With r2SCAN, we obtain for palmierite-type strontium orthophosphate an ε_∞ of 2.96, a frequency of the lowest-lying optic mode at the zone centre of 65 cm-1, a wavenumber of the highest vibrational mode at the Brillouin zone center with TO–LO splitting of 1154 cm-1 and an average polar-mode frequency ⟨ω⟩ of 89 cm-1.

With GW (G0W0@r²SCAN), we obtain for CsCl-type quicklime a calculated electronic band gap of 5.47 eV. Experiment gives CaO (Fm-3m) a band gap of 7.0 eV.

Calculations on Hf3C2O(010) (Immm, no. 71) with r2SCAN yield a workfunction of 2.47 eV.

Calculations on olivine-type beryllium aluminum oxide with harmonic phonons in HSE06 (as a correction to r²SCAN's) yield a ⟨ω_ph⟩ (HSE06) of 541.1 cm-1, a ZPE (HSE06) of 100.6 meV per atom, a minimum phonon frequency over cell-doubling q-points from HSE06 (negative values denote imaginary frequencies) of 106 cm-1 and a highest phonon wavenumber from the HSE06 hybrid functional of 1100 cm-1.

With Boltzmann equation in r²SCAN, with Te's mass set to 32, we obtain for Ge(TeO3)2 (P21/c) (temperature: 300, mass of: Te, mass: 32.0) an average lattice thermal conductivity at 300 K (BTE, r2SCAN) with the atomic mass of one element changed of 8.68 W/m-K, a lattice thermal conductivity along the most conductive direction at 300 K (BTE, r2SCAN, atomic mass of one element changed) of 12.23 W/m-K, a lowest directional κ_L at 300 K (r2SCAN, phonon BTE, mass of one element altered) of 5.83 W/m-K, a lattice thermal conductivity anisotropy κ_max/κ_min at 300 K with one element's mass changed (BTE, r2SCAN) of 2.10, an isotopically pure average lattice thermal conductivity at 300 K (r2SCAN, BTE, one element's mass changed) of 8.76 W/m-K and a r²SCAN BTE mode-averaged phonon linewidth normalized by frequency at 300 K with mass substitution on one element of 1.20 %.

Calculations on Hf3SnO8 (P1, no. 1) (no spin) with r2SCAN yield an average volume per atom of 11.7 Å³/atom.

Calculations on CaLa2PtO6 (P21/c) with r2SCAN yield a mass per unit volume of 7.33 g cm⁻³, a formation energy ΔE_cp relative to the most competing phases of -32 meV per atom and a cohesive energy of the solid of 6.04 eV/atom.

Calculations on CuCdAlS3 (Cm, no. 8) with phonons at Γ and the response to a field (r²SCAN) yield a static dielectric constant used in AMSET of 8.9 and a polar phonon effective energy ħω_eff of 36 meV.

Calculations on MnIr2 (Cm, no. 8) with r²SCAN+rVV10 yield a mass per unit volume of 17.51 g cm⁻³, a formation energy ΔE_cp relative to the most competing phases of 50 meV per atom, a cohesive energy of the solid of 6.44 eV/atom and a density of states at the Fermi level of 0.61 per eV per atom.

Calculations on Ba5SrO6 (C2/m, no. 12) with HSE06 yield a heat of formation of -2.58 eV/atom.

With r2SCAN, we obtain for barium manganate(V) (Ba3Mn2O8) (R-3m, no. 166) a magnetic moment of 0.00 μB per atom.

Calculations on zinc-blende beryllium sulphide (F-43m, no. 216) with r²SCAN+rVV10 yield a heat of formation of -1.24 eV/atom. Measurements on it find a formation enthalpy of -55.8 kcal/mol (298 K).

Calculations on the (100) surface of K2MgZrMo4O16 (C2/m) with r²SCAN+rVV10 yield a VBM depth below vacuum of 6.82 eV.

With r²SCAN, quasi-harmonic to first order, we obtain for Fe3Co4Al (P4/mmm, no. 123) a r²SCAN orientation-averaged coefficient of linear thermal expansion at 300 K of 8.45 ×10⁻⁶ K⁻¹, a mean linear CTE (300–1000 K, r2SCAN) of 9.2 ×10⁻⁶ K⁻¹, a mode-averaged Grüneisen parameter at 300 K calculated with the r²SCAN functional of 1.56 and a (∂P/∂T)_V at 300 K (r2SCAN) of 5.02 MPa/K.

With r2SCAN, we obtain for SrCdGa4O8 (Imm2, no. 44) a compression modulus of 102 GPa.

Calculations on FeSi3 (P2_1/m, no. 11) with r2SCAN yield an average volume per atom of 13.6 Å³/atom.

Calculations on Y2ZrO5 (Cmc21) with HSE06 yield a calculated electronic band gap of 6.16 eV.

Calculations on CaPtZn2(112) (Cmcm, no. 63) with r2SCAN yield a workfunction of 3.45 eV.

Calculations on zircon-type scandium arsenate with a fit to the RPA's screening (on r²SCAN's bands) yield a range-separation parameter of the model dielectric function of 1.44 Å⁻¹.

With DD-RSH-CAM with spin-orbit coupling, we obtain for HfSnO4 (P2/c, no. 13) a calculated electronic band gap of 6.48 eV.

With r2SCAN, we obtain for the (120) surface of HgCd4Te5 (I-4) a specific surface energy of 0.25 J m⁻².

Calculations on Pb3(AsO4)2 (P21/c) with HSE06 yield a heat of formation of -1.31 eV/atom. In experiments on it, the formation enthalpy is -1780.2 kJ/mol, or -1.4193 eV/atom (298 K).

Calculations on Zr8C5 (R-3m) with r2SCAN yield a magnetic moment of 0.00 μB per atom.

With HSE06, we obtain for CuGaSeS (I2_12_12_1, no. 24) a calculated electronic band gap of 1.80 eV. Experiment gives CuGaSeS (I-42d) an optical gap of 1.92 eV (temperature not clearly stated, probably 77 K, absorption).

Calculations on In2O3 (Pbcn) with r2SCAN yield a lattice thermal conductivity along the most conductive direction at 300 K (BTE, r2SCAN) of 11.98 W/m-K.

Calculations on BaMg2(AsO4)2 (R-3) with r2SCAN yield a heat of formation of -2.35 eV/atom.

Calculations on BaLuCuS3 (Cmcm, no. 63) (temperature: 300, mass of: Lu, mass: 45.0) with Boltzmann equation in the hybrid HSE06, with Lu's mass set to 45 yield a proportion of lattice thermal conductivity due to interband phonon tunnelling at 300 K (Boltzmann transport, HSE06, modified mass for one element) of 6.55 %, a HSE06-BTE ratio of four-phonon to total scattering for heat-conducting modes at T = 300 K, with the mass of one atomic species altered of 9.6 %, a median mean free path for heat conduction at 300 K from the phonon Boltzmann equation with HSE06 and a modified mass for one element of 15.3 nm, an a-axis lattice thermal conductivity at 300 K (BTE, HSE06, atomic mass of one element modified) of 3.73 W/m-K, a κ_ph,b (300 K, HSE06 BTE, modified mass for one atomic species) of 1.98 W/m-K and a κ_lat,c (300 K, BTE, HSE06, mass substitution on one element) of 2.10 W/m-K.

With r²SCAN+rVV10, we obtain for SrGeN (R-3m) an ω_max(Γ) without LO-TO splitting of 723 cm-1.

With Eliashberg theory (on r²SCAN's linear response, with PBEsol's spin-orbit correction), we obtain for CuTl2P (R3m, no. 160) a Sommerfeld constant from r2SCAN with any spin-orbit coupling correction included of 2.67 mJ/(mol K²), an anisotropic Eliashberg Tc with the r2SCAN functional (incl. SOC correction, if any) of 1.3 K, an electron-phonon coupling parameter λ_el-ph of 0.62, an isotropic Migdal–Eliashberg critical temperature of 1.2 K, a r2SCAN London penetration depth λ_L in the clean limit, including any SOC correction of 82 nm and a r2SCAN superconducting coherence length in the clean limit, including any spin-orbit correction of 503 nm.

With r²SCAN+rVV10, we obtain for ordered Mg0.75Cd0.25O(110) (Pmn2_1, no. 31) a specific surface energy of 1.49 J m⁻².

With r²SCAN+rVV10, we obtain for Bi3InTe4 (Pm) an average volume per atom of 33.9 Å³/atom.

With r2SCAN, we obtain for Co2MnAl(210) (Fm-3m, no. 225) a workfunction of 4.34 eV.